| compound | space group | system | functional | remark | result | measured |
|---|---|---|---|---|---|---|
| B2Ba3Pd7 | R-3m | - | DFT (r2SCAN) | - | formation energy -0.54 eV per atom | - |
| Hf7N8Rb | P-6m2 | - | DFT (r2SCAN) | - | formation energy -1.76 eV per atom | - |
| Ag2CaO12V4 | P4/nbm | - | r²SCANh | - | calculated least direct gap 2.93 eV; density 4.06 g/cm³; energy above competing phases -18 meV/atom | - |
| CaSiAs2 | I-42d | - | DFT (r2SCAN) | - | volume 24.1 Å³ per atom | - |
| Be3HgTe6Zn2 | Pmc2_1 | (010) face | DFT (r2SCAN) | - | ionization energy 4.95 eV | - |
| Mg6N16Ti9 | P2/m | - | DFT (r2SCAN) | - | formation energy -1.57 eV per atom | - |
| Mo2Ni3Pd3W | Pmmm | - | DFT (r2SCAN) | - | formation energy -0.03 eV per atom | - |
| Ni30OsSi9 | C2/m | - | DFT (r2SCAN) | - | density 8.66 g/cm³; cohesive energy 5.09 eV/atom | - |
| GdO4Ta | P2_1/c | - | DFT (r2SCAN) | - | density 8.75 g/cm³; energy above competing phases 17 meV/atom; cohesive energy 7.36 eV/atom | - |
| LuNi | Cmcm | - | DFT (r2SCAN) | - | magnetic moment 0.00 μB per atom | - |
| CdH2O4Sn | Cm | (201) face | DFT (r2SCAN) | may be polar | surface energy 0.83 J/m² | - |
| CaO | P63/mmc | - | GW (G0W0 from r²SCAN) | - | calculated band gap 5.26 eV | CaO (NaCl type, Fm-3m): band gap 7.0 eV (approximate value) |
| BiScSe | P4/nmm | - | r²SCAN+rVV10 | - | volume 25.2 Å³ per atom | - |
| Ag2Ge13O24 | P2/m | - | hybrid DFT (HSE06) | - | calculated band gap 0.00 eV | - |
| Cu2LaLiSe3 | Pnma | - | HSE06+D3 | - | calculated least direct gap 1.80 eV; calculated band gap with spin-orbit coupling 1.70 eV; density 6.39 g/cm³; energy above competing phases 71 meV/atom | - |
| La5RhSn4 | Cmcm | - | DFT (r2SCAN) | - | bulk modulus 59 GPa | - |
| CuO48Sb31 | P1 | - | hybrid DFT (HSE06) | - | volume 17.9 Å³ per atom | - |
| BiO3Y3 | C2/m | - | DFT (PBEsol) | - | magnetic moment 0.00 μB per atom | - |
| YCu6Ga6 | Immm | (101) surface | DFT (r2SCAN) | on the YCu2Ga2 side of (101), with the saddle 0.07 eV below the gas | barrier to splitting gaseous NH3 in r2SCAN 0.00 eV | - |
| AgAl5S8 | P4_332 | - | hybrid DFT (HSE06) | - | volume 18.4 Å³ per atom | - |
| O6RuSr4 | R-3c | - | DFT (r2SCAN) | - | bulk modulus 106 GPa | - |
| C3Ca20O42Si8 | P1 | - | hybrid DFT (HSE06) | - | calculated least direct gap 4.78 eV | - |
| Hg2Ru6Ta11 | I4/mmm | (001) face | DFT (r2SCAN) | - | surface energy 0.45 J/m² | - |
| BaLiS3Sc | Cmcm | - | DFT (r2SCAN) | - | volume 21.8 Å³ per atom | - |